Calculated properties

amorphous In-Ga-Zn oxide (In:Ga:Zn = 2:1:2), 28 Zn atoms, defect-free, quenched sample 2
functional: DFT-r2SCAN
remark: not checked against measurements; a learned potential made the glass
atom-to-atom spread (1σ) of the initial-state Zn 1s shift: 0.27 eV
lowest Zn 1s core-electron binding energy (CEBE) shift from the site average in the initial-state picture: -0.61 eV
highest initial-state Zn 1s core-level shift (CLS) with respect to the atoms' mean binding energy: 0.43 eV

amorphous multicomponent oxide with In, Ga and Zn cations in a mole ratio of 2:1:1, 18 Zn atoms, undefected host, quenched structure no. 1
functional: DFT-r2SCAN
remark: not checked against measurements; a learned potential made the glass
atom-to-atom spread (1σ) of the initial-state Zn 1s shift: 0.29 eV
lowest Zn 1s core-electron binding energy (CEBE) shift from the site average in the initial-state picture: -0.49 eV
highest initial-state Zn 1s core-level shift (CLS) with respect to the atoms' mean binding energy: 0.47 eV

amorphous multicomponent oxide with In, Ga and Zn cations in a mole ratio of 1:4:1, 12 Zn atoms, undefected host, quenched structure no. 1
functional: DFT-r2SCAN
remark: not checked against measurements; a learned potential made the glass
atom-to-atom spread (1σ) of the initial-state Zn 1s shift: 0.32 eV
lowest Zn 1s core-electron binding energy (CEBE) shift from the site average in the initial-state picture: -0.45 eV
highest initial-state Zn 1s core-level shift (CLS) with respect to the atoms' mean binding energy: 0.63 eV

amorphous multicomponent oxide with In, Ga and Zn cations in a mole ratio of 2:3:1, 12 Zn atoms, undefected host, quenched structure no. 2
functional: DFT-r2SCAN
remark: not checked against measurements; a learned potential made the glass
atom-to-atom spread (1σ) of the initial-state Zn 1s shift: 0.24 eV
lowest Zn 1s core-electron binding energy (CEBE) shift from the site average in the initial-state picture: -0.33 eV
highest initial-state Zn 1s core-level shift (CLS) with respect to the atoms' mean binding energy: 0.54 eV

amorphous multicomponent oxide with In, Ga and Zn cations in a mole ratio of 5:1:3, 24 Zn atoms, undefected host, quenched structure no. 2
functional: DFT-r2SCAN
remark: not checked against measurements; a learned potential made the glass
atom-to-atom spread (1σ) of the initial-state Zn 1s shift: 0.24 eV
lowest Zn 1s core-electron binding energy (CEBE) shift from the site average in the initial-state picture: -0.56 eV
highest initial-state Zn 1s core-level shift (CLS) with respect to the atoms' mean binding energy: 0.56 eV

amorphous multicomponent oxide with In, Ga and Zn cations in a mole ratio of 2:2:1, 14 Zn atoms, undefected host, quenched structure no. 6
functional: DFT-r2SCAN
remark: not checked against measurements; a learned potential made the glass
atom-to-atom spread (1σ) of the initial-state Zn 1s shift: 0.32 eV
lowest Zn 1s core-electron binding energy (CEBE) shift from the site average in the initial-state picture: -0.57 eV
highest initial-state Zn 1s core-level shift (CLS) with respect to the atoms' mean binding energy: 0.53 eV

amorphous multicomponent oxide with In, Ga and Zn cations in a mole ratio of 1:2:1, 18 Zn atoms, undefected host, quenched structure no. 4
functional: DFT-r2SCAN
remark: not checked against measurements; a learned potential made the glass
atom-to-atom spread (1σ) of the initial-state Zn 1s shift: 0.29 eV
lowest Zn 1s core-electron binding energy (CEBE) shift from the site average in the initial-state picture: -0.56 eV
highest initial-state Zn 1s core-level shift (CLS) with respect to the atoms' mean binding energy: 0.46 eV

reduced-density amorphous InGaZnO4 (ρ = 5.24 g cm⁻³), 24 Zn atoms, undefected host, quenched structure no. 1
functional: DFT-r2SCAN
remark: not checked against measurements; a learned potential made the glass
atom-to-atom spread (1σ) of the initial-state Zn 1s shift: 0.32 eV
lowest Zn 1s core-electron binding energy (CEBE) shift from the site average in the initial-state picture: -0.45 eV
highest initial-state Zn 1s core-level shift (CLS) with respect to the atoms' mean binding energy: 0.65 eV

amorphous In-Ga-Zn oxide (In:Ga:Zn = 3:2:1), 12 Zn atoms, defect-free, quenched sample 2
functional: DFT-r2SCAN
remark: not checked against measurements; a learned potential made the glass
atom-to-atom spread (1σ) of the initial-state Zn 1s shift: 0.39 eV
lowest Zn 1s core-electron binding energy (CEBE) shift from the site average in the initial-state picture: -0.73 eV
highest initial-state Zn 1s core-level shift (CLS) with respect to the atoms' mean binding energy: 0.52 eV

amorphous In-Ga-Zn oxide (In:Ga:Zn = 1:1:2), 36 Zn atoms, defect-free, quenched sample 4
functional: DFT-r2SCAN
remark: not checked against measurements; a learned potential made the glass
atom-to-atom spread (1σ) of the initial-state Zn 1s shift: 0.32 eV
lowest Zn 1s core-electron binding energy (CEBE) shift from the site average in the initial-state picture: -0.58 eV
highest initial-state Zn 1s core-level shift (CLS) with respect to the atoms' mean binding energy: 0.86 eV

amorphous In-Zn mixed oxide with a molar In-to-Zn ratio of 1:1, 36 Zn atoms, undefected host, quenched structure no. 4
functional: DFT-r2SCAN
remark: not checked against measurements; a learned potential made the glass
atom-to-atom spread (1σ) of the initial-state Zn 1s shift: 0.21 eV
lowest Zn 1s core-electron binding energy (CEBE) shift from the site average in the initial-state picture: -0.52 eV
highest initial-state Zn 1s core-level shift (CLS) with respect to the atoms' mean binding energy: 0.53 eV

amorphous multicomponent oxide with In, Ga and Zn cations in a mole ratio of 10:1:1, 6 Zn atoms, undefected host, quenched structure no. 1
functional: DFT-r2SCAN
remark: not checked against measurements; a learned potential made the glass
atom-to-atom spread (1σ) of the initial-state Zn 1s shift: 0.18 eV
lowest Zn 1s core-electron binding energy (CEBE) shift from the site average in the initial-state picture: -0.25 eV
highest initial-state Zn 1s core-level shift (CLS) with respect to the atoms' mean binding energy: 0.26 eV

amorphous Ga-Zn mixed oxide with a molar Ga-to-Zn ratio of 1:5, 60 Zn atoms, undefected host, quenched structure no. 2
functional: DFT-r2SCAN
remark: not checked against measurements; a learned potential made the glass
atom-to-atom spread (1σ) of the initial-state Zn 1s shift: 0.38 eV
lowest Zn 1s core-electron binding energy (CEBE) shift from the site average in the initial-state picture: -0.84 eV
highest initial-state Zn 1s core-level shift (CLS) with respect to the atoms' mean binding energy: 1.25 eV

amorphous multicomponent oxide with In, Ga and Zn cations in a mole ratio of 4:1:1, 12 Zn atoms, undefected host, quenched structure no. 3
functional: DFT-r2SCAN
remark: not checked against measurements; a learned potential made the glass
atom-to-atom spread (1σ) of the initial-state Zn 1s shift: 0.17 eV
lowest Zn 1s core-electron binding energy (CEBE) shift from the site average in the initial-state picture: -0.26 eV
highest initial-state Zn 1s core-level shift (CLS) with respect to the atoms' mean binding energy: 0.26 eV

amorphous In-Zn mixed oxide with a molar In-to-Zn ratio of 1:5, 60 Zn atoms, undefected host, quenched structure no. 1
functional: DFT-r2SCAN
remark: not checked against measurements; a learned potential made the glass
atom-to-atom spread (1σ) of the initial-state Zn 1s shift: 0.29 eV
lowest Zn 1s core-electron binding energy (CEBE) shift from the site average in the initial-state picture: -0.59 eV
highest initial-state Zn 1s core-level shift (CLS) with respect to the atoms' mean binding energy: 0.95 eV